Ga substituting for Si (site 1 of 2) in SnSi4Ge5 in I-4m2 (1 in 12) was studied in r2SCAN, where its lattice constant a equals 3.990 Å, its lattice constant c equals 28.60 Å, its mean distance from the doped site to its 4 nearest neighbours equals 2.441 Å and its change in volume per atom equals 0.458 %. cubic Co2Hf in Fd-3m was studied in PBEsol, where its lattice constant a equals 6.773 Å. When it is measured, a = 6.918 Å (C15 Cu2Mg type). A sulfur-for-tellurium substitution (S_{Te}) (site 1 of 2) in monoclinic ordered ZnSe0.5Te0.5 in P2 (1 in 6) was studied in PBEsol, where its lattice constant a equals 7.066 Å, its lattice constant b equals 4.061 Å, its lattice constant c equals 9.183 Å, its mean distance from the doped site to its 4 nearest neighbours equals 2.394 Å and its change in volume per atom equals -2.888 %. Within PBEsol, cubic SrZrO3 in Pm-3m is found to have a lattice constant a of 4.134 Å, a density of 5.333 g/cm³, a mean distance to the nearest neighbour of 2.238 Å and a mean distance from Zr to its 6 nearest neighbours of 2.067 Å. When it is measured, a = 4.154 Å (cubic perovskite) and the density is 5.48 g/cm³ (cubic, theoretical density). Within PBE, trigonal GaN3ScY in P3m1 is found to have a lattice constant a of 3.266 Å and a lattice constant c of 7.772 Å. Within PBEsol, Nb substituting for Ta (next to 3 C) in Ta4CN in P-3m1 (1 in 16) is found to have a lattice constant a of 3.095 Å, a lattice constant c of 9.711 Å, a mean distance from the doped site to its 3 nearest neighbours of 2.181 Å and a change in volume per atom of 0.106 %. Within PBE, cubic Ag2O in Pn-3m is found to have a lattice constant a of 4.811 Å. Experiment gives it a = 4.72 Å (cubic, 298 K). monoclinic As2Ga5P2Sb in Cm was studied in PBEsol, where its lattice constant a equals 13.27 Å, its lattice constant b equals 4.002 Å, its lattice constant c equals 9.790 Å, its density equals 5.009 g/cm³, its mean distance to the nearest neighbour equals 2.401 Å and its β of the conventional cell equals 119.5 °.